DFT results

Formula; Symmetry; Method; Directional harmonic mean hole mass ⟨1/m_h*⟩⁻¹ [m0]
K₂TeO₄; I4/mmm, no. 139; SCAN+rVV10; 2.144